Calculated properties

Compound, Case, Functional, Remark, Result
"2×1-reconstructed Si(001) with rebonded SB steps, otherwise H-terminated", "reaction NH3(g) → NH2* + H* (dissociative adsorption) at the two atoms of the upper terrace's last dimer (bare Si and bare Si), in-plane supercell area 4.73 nm²", HSE06-D3(BJ)//r²SCAN+rVV10 with a CCSD(T) cluster correction, r2SCAN+rVV10 missed its lab check on barriers, forward reaction barrier from the adsorbed state 0.88 eV; transition-state energy relative to the separated reactants -0.24 eV; activation energy for the back reaction 1.98 eV
"dried a-SiO2 with strained, exposed Si sites and 1.4 free OH/nm²", "reaction PCl3 → PCl2* + Cl* (opening one of the surface's Si-O bonds), in-plane cell area 1.45 nm²", ωB97M-V//r²SCAN+rVV10, r2SCAN+rVV10 missed its lab check on barriers; one patch of a glass that a learned potential made; the slab has a lower form, transition-state energy relative to the adsorbed state 0.64 eV; transition-state energy relative to the separated reactants -0.03 eV